| Formula | Space group | System | Method | Remark | Vertical emission energy if radiative (electron capture at charge 0) [eV] | Vertical photoionization energy (electron release from charge -1) [eV] |
|---|---|---|---|---|---|---|
| monoclinic hafnium oxide | #14 | In–vacancy complex (In_{Hf}–Vac_{O}), O site type: 3 × Hf at mean 2.08 Å, spin polarization 1 μB at q = 0 and 0 μB at q = -1 | DD-r2SCAN | one charge is never the lowest (negative U); such values missed their lab check | 1.22 | 4.29 |